Simulation summary

HSE06 run on BaPbHgO2Br2 [Cm], neutral point defect Br(Pb), 28 atoms per supercell finished: mean outward displacement of first-shell atoms from the defect site = 0.055 Å, maximum displacement of a host atom from its unrelaxed position = 0.321 Å
r2SCAN run on C15 ScAl2 [Fd-3m], neutral point defect V(Al), 24 atoms per supercell finished: mean outward displacement of first-shell atoms from the defect site = -0.086 Å, maximum displacement of a host atom from its unrelaxed position = 0.095 Å
PBEsol run on BaMn2Sn2 [I4/mmm], neutral point defect V(Sn), 25 atoms per supercell finished: mean outward displacement of first-shell atoms from the defect site = -0.757 Å, maximum displacement of a host atom from its unrelaxed position = 1.196 Å
r2SCAN run on Au3TaSe4 [P-43m], neutral Ta vacancy, 32-atom cell finished: mean outward displacement of first-shell atoms from the defect site = 0.490 Å, maximum displacement of a host atom from its unrelaxed position = 0.805 Å
r2SCAN run on RhCu2Al4 [Cmmm], neutral Al-on-Rh antisite, 42-atom cell finished: mean outward displacement of first-shell atoms from the defect site = 0.047 Å, maximum displacement of a host atom from its unrelaxed position = 0.135 Å
r2SCAN run on Mg14ZnGa [P-6m2], neutral Mg vacancy (next to 1 Ga, 10 Mg and 1 Zn), 48-atom cell finished: mean outward displacement of first-shell atoms from the defect site = -0.048 Å, maximum displacement of a host atom from its unrelaxed position = 0.155 Å
r2SCAN run on LiZr3 [I4/mmm], neutral point defect Li(Zr) (site 2 of 2), 32 atoms per supercell finished: mean outward displacement of first-shell atoms from the defect site = -0.001 Å, maximum displacement of a host atom from its unrelaxed position = 0.093 Å
r2SCAN run on Rh5AuIn4 [P4/mmm], neutral point defect Rh(Au), 40 atoms per supercell finished: mean outward displacement of first-shell atoms from the defect site = -0.054 Å, maximum displacement of a host atom from its unrelaxed position = 0.097 Å
r2SCAN run on TiNbMo6 [P4/mmm], neutral Ti-on-Nb antisite, 32-atom cell finished: mean outward displacement of first-shell atoms from the defect site = -0.002 Å, maximum displacement of a host atom from its unrelaxed position = 0.021 Å
PBEsol run on lithium chloride [P63/mmc], neutral point defect V(Cl), 48 atoms per supercell finished: mean outward displacement of first-shell atoms from the defect site = -0.016 Å, maximum displacement of a host atom from its unrelaxed position = 0.022 Å
r2SCAN run on Y3PtPd2In3 [P31m], neutral point defect V(Y), 27 atoms per supercell finished: mean outward displacement of first-shell atoms from the defect site = -0.047 Å, maximum displacement of a host atom from its unrelaxed position = 0.372 Å
r²SCAN+D3(BJ) run on ordered InSe0.75S0.25 [P-3m1], neutral point defect V(Se) (site 1 of 3), 48 atoms per supercell finished: mean outward displacement of first-shell atoms from the defect site = -0.376 Å, maximum displacement of a host atom from its unrelaxed position = 0.378 Å
r2SCAN run on VCo2Pt [P4/mmm], neutral point defect Vac(Co), 32 atoms per supercell (remark: doubtful) finished: mean outward displacement of first-shell atoms from the defect site = -0.009 Å, maximum displacement of a host atom from its unrelaxed position = 0.068 Å
r2SCAN run on Pt7PdGe3Si5 [Pm], neutral point defect V(Si) (site 3 of 5), 32 atoms per supercell finished: mean outward displacement of first-shell atoms from the defect site = 0.019 Å, maximum displacement of a host atom from its unrelaxed position = 0.132 Å
r2SCAN run on La2Ag3Zn4In [P-4m2], neutral point defect La(Zn) (site 1 of 3), 30 atoms per supercell finished: mean outward displacement of first-shell atoms from the defect site = 0.264 Å, maximum displacement of a host atom from its unrelaxed position = 0.270 Å
r2SCAN run on Ga3Al4P6Sb [R3m], neutral P vacancy (site 2 of 6), 42-atom cell finished: mean outward displacement of first-shell atoms from the defect site = -0.284 Å, maximum displacement of a host atom from its unrelaxed position = 0.605 Å